| compound | case | method | remark | result |
|---|---|---|---|---|
| HfF4(100) | top Hf atom (originally bonded to 6 F), 1.52 nm² cell | r2SCAN+rVV10 | - | Bader net atomic charge (NAC) of Hf 2.91 e; minimum Hf-surface bond length 2.01 Å |
| amorphous HfO2 with 6.7 F per nm² | top Hf atom (originally bonded to 5 F and 1 O) carrying 2 NH3, 1.19 nm² cell | r2SCAN+rVV10 | a state may be metastable; one patch of a glass that a learned potential made; the surface is metastable, as it has a lower form | Bader net atomic charge (NAC) of Hf 2.75 e; total Bader charge of the ligands 0.21 e; displacement of the Hf atom away from the surface -0.19 Å; minimum Hf-surface bond length 2.02 Å; number of remaining Hf–surface bonds 4 |